| crystal | space group | theory | result |
|---|---|---|---|
| Pb2Cu3O2(NO3)2(SeO3)2 | No. 36 | r²SCAN+rVV10 | NN N–O separation 1.25 angstrom; NN Se–O separation 1.70 angstrom; NN Cu–O separation 1.90 angstrom; NN Pb–O separation 2.39 angstrom |
| Hf4GaGe | No. 97 | r²SCAN | NN Ga–Ge separation 2.63 angstrom; NN Hf–Ga separation 2.84 angstrom |
| C12H12AgCuN3O7 | P-1 | r²SCAN+rVV10 | NN C–H separation 1.09 angstrom; NN C–N separation 1.16 angstrom; NN O–N separation 1.23 angstrom; NN C–O separation 1.26 angstrom; distance between nearest carbon atoms 1.40 angstrom; NN Cu–O separation 1.92 angstrom |
| La8Ir5Cu | No. 82 | r²SCAN | NN La–Ir separation 2.83 angstrom; NN La–Cu separation 2.97 angstrom |
| Sc3TiC2Se2 | P3m1 | r²SCAN | NN Ti–C separation 2.24 angstrom; NN Sc–C separation 2.31 angstrom; NN Ti–Se separation 2.64 angstrom; NN Sc–Se separation 2.72 angstrom |
| Pd7Zn | No. 225 | r²SCAN | distance between nearest palladium atoms 2.75 angstrom; NN Pd–Zn separation 2.75 angstrom |
| PdPtF6 | No. 148 | r²SCAN | NN Pt–F separation 1.95 angstrom; NN Pd–F separation 2.16 angstrom |
| Tm2Cu2O5 | No. 33 | r²SCAN | NN Cu–O separation 1.92 angstrom; NN Tm–O separation 2.18 angstrom |
| TiCu6Zn | No. 12 | r²SCAN | distance between nearest copper atoms 2.53 angstrom; NN Cu–Zn separation 2.55 angstrom; NN Ti–Cu separation 2.59 angstrom |
| BaIn6Br8 | No. 147 | r²SCAN+rVV10 | NN In–Br separation 2.95 angstrom; NN Ba–Br separation 3.24 angstrom |
| UCrP | No. 11 | r²SCAN | NN Cr–P separation 2.42 angstrom; distance between nearest uranium atoms 2.54 angstrom |
| Hf2TiRh4As4 | No. 6 | r²SCAN | NN Rh–As separation 2.42 angstrom; NN Ti–As separation 2.55 angstrom; NN Hf–Rh separation 2.79 angstrom; NN Hf–As separation 2.81 angstrom |
| Nb6Si5 | No. 72 | r²SCAN | NN Nb–Si separation 2.48 angstrom; distance between nearest silicon atoms 2.50 angstrom |
| Ca4Nb2O9 | No. 1 | r²SCAN | NN Nb–O separation 1.87 angstrom; NN Ca–O separation 2.23 angstrom |
| Ca4PtAu2 | No. 166 | r²SCAN | NN Ca–Au separation 3.03 angstrom; NN Ca–Pt separation 3.04 angstrom |
| SnAs2O4 | P21/c | r²SCAN | NN As–O separation 1.76 angstrom; NN Sn–O separation 2.14 angstrom |
| Mg2CuAl3 | No. 194 | r²SCAN | NN Cu–Al separation 2.57 angstrom; NN Mg–Al separation 2.99 angstrom |
| Ca3Rh2Si2 | No. 57 | r²SCAN | NN Rh–Si separation 2.43 angstrom; NN Ca–Si separation 2.92 angstrom; NN Ca–Rh separation 2.93 angstrom |
| Y4Pd3Pt | Pmm2 | r²SCAN | distance between nearest palladium atoms 2.87 angstrom; NN Y–Pt separation 2.87 angstrom; NN Y–Pd separation 2.88 angstrom |
| CsNaTiTe3 | No. 15 | r²SCAN+rVV10 | NN Ti–Te separation 2.55 angstrom; NN Na–Te separation 3.02 angstrom; NN Cs–Te separation 3.80 angstrom |
| MgAg2Al | P4/mmm | r²SCAN | NN Ag–Al separation 2.74 angstrom; NN Mg–Ag separation 2.87 angstrom |
| Cu6NbO8 | F222 | r²SCAN+U | NN Cu–O separation 1.90 angstrom; NN Nb–O separation 2.13 angstrom |
| CoNiGa2 | No. 225 | r²SCAN | NN Co–Ga separation 2.49 angstrom; NN Ni–Ga separation 2.49 angstrom |
| MoO2 | Pnma | r²SCAN+U | NN Mo–O separation 2.00 angstrom |